First-principles data

Formula	Space group	Functional	Mean distance from the Pb site to its 6 nearest neighbours [Å]
Pb$_3$Se$_4$	C2/m	DFT (r2SCAN)	2.987
Pb$_3$Te$_4$	C2/m	DFT (PBEsol)	3.210
BaPb$_5$O$_6$	C2/m	hybrid DFT (HSE06)	2.670
lead pyrotantalate (Pb$_2$Ta$_2$O$_7$)	C2/m	hybrid DFT (HSE06)	2.536